At the DFT (PBEsol) level, monoclinic Li5InO4 (space group C2/m, #12) shows a mean electronic relative permittivity of 3.551 and a long-wavelength refractive index (mean over directions) of 1.885.
According to r²SCAN+D3(BJ)-ATM, triclinic SiGeO4 (space group P1, #1) has a mean electronic relative permittivity of 2.353 and a long-wavelength refractive index (mean over directions) of 1.534.
According to DFT (PBEsol), rhombohedral KMg2Cd2P3 (space group R-3m, #166) (remark: doubtful) has a mean electronic relative permittivity of 9.107 and a long-wavelength refractive index (mean over directions) of 3.018.
According to DFT (PBEsol), rhombohedral LiCaCl3 (space group R3c, #161) has a mean electronic relative permittivity of 2.969, a long-wavelength refractive index (mean over directions) of 1.723 and a birefringence (extraordinary less ordinary index) of -0.005.